Computed values

dissociation of adsorbed O2 into 2 O adatoms on Ru(0001) at a Cp coverage of 1.3 nm⁻², 1.59 nm² cell by optB88-vdW//rev-vdW-DF2 (remark: the same calculation in rev-vdW-DF2 missed its lab check on clean surfaces' barriers; an adsorbed state may be short-lived; it may split as it lands) → forward barrier Ea,fwd, referenced to the adsorbed reactant 0.00 eV
*NH3 → *NH2 + *H on Mo(110) predosed with oxygen to 10.7 atoms nm⁻², 1.12 nm² cell by rev-vdW-DF2 (remark: this method missed its lab check on clean surfaces' barriers; the layer has a lower arrangement that the search missed; the barrier may be too high, as the path starts above the reactants' lowest state) → forward barrier Ea,fwd, referenced to the adsorbed reactant 1.20 eV, ETS(covered) − ETS(clean), both relative to the gas phase 0.18 eV